{"compound": "tetragonal Ag₈In", "space_group": "I4/mmm", "system": "(301) surface, terminated by Ag₈In over Ag₈In", "method": "r²SCAN", "tensile surface stress averaged over directions [N/m]": 1.3}